Simulation summary

Q: What does DFT-r2SCAN give for LiGaGe (space group P63mc)?
A: The mean Bader charge on lithium atoms is 0.88 e, the mean Bader charge on gallium atoms is 0.01 e and the mean Bader charge on germanium atoms is -0.89 e.

Q: What does DFT-r2SCAN give for SrNpN3 (space group C2/m)?
A: The mean Bader charge on strontium atoms is 1.58 e, the mean Bader charge on neptunium atoms is 2.40 e and the mean Bader charge on nitrogen atoms is -1.33 e.

Task: estimate the DFT-r2SCAN result for Y6GeSi2Se3 (space group C2/m).
Answer: mean Bader charge on yttrium atoms 1.76 e, mean Bader charge on germanium atoms -2.04 e, mean Bader charge on silicon atoms -2.06 e and mean Bader charge on selenium atoms -1.47 e

Q: What does r2SCAN+rVV10 give for SrSbS2F (space group P4/nmm)?
A: The mean Bader charge on strontium atoms is 1.63 e, the mean Bader charge on antimony atoms is 1.26 e, the mean Bader charge on sulfur atoms is -1.02 e and the mean Bader charge on fluorine atoms is -0.85 e.

Task: estimate the r2SCAN+U result for Ba2Co(PO4)2 (space group P21/c).
Answer: mean Bader charge on barium atoms 1.68 e, mean Bader charge on cobalt atoms 1.47 e, mean Bader charge on phosphorus atoms 3.86 e and mean Bader charge on oxygen atoms -1.57 e

Task: estimate the DFT-r2SCAN result for the V-Fe compound V13Fe3 (space group Amm2).
Answer: mean Bader charge on vanadium atoms 0.27 e and mean Bader charge on iron atoms -1.18 e

Task: estimate the DFT-r2SCAN result for the lanthanum yttrium nitride La2Y3N4 (space group C2/m).
Answer: mean Bader charge on lanthanum atoms 1.25 e, mean Bader charge on yttrium atoms 1.73 e and mean Bader charge on nitrogen atoms -1.93 e

Task: estimate the DFT-r2SCAN result for La3MgIn2 (space group P-3m1).
Answer: mean Bader charge on lanthanum atoms 1.08 e, mean Bader charge on magnesium atoms -0.10 e and mean Bader charge on indium atoms -1.57 e